DFT results

Within r²SCAN, trigonal Cu3Pd4Zn2 (P-3m1) is found to have an interband imaginary permittivity ε″ at 0.5 eV of 28, an interband imaginary permittivity ε″ at 0.75 eV of 11, an interband imaginary permittivity ε″ at 1 eV of 13, an interband imaginary permittivity ε″ at 1.25 eV of 26, an interband imaginary permittivity ε″ at 1.5 eV of 26 and an interband imaginary permittivity ε″ at 2 eV of 14.
Within r²SCAN, LuFe4Al8 (I4/mmm) is found to have a logarithmic derivative of the magnetic moment with respect to volume of 1.58 and a K of 120 GPa.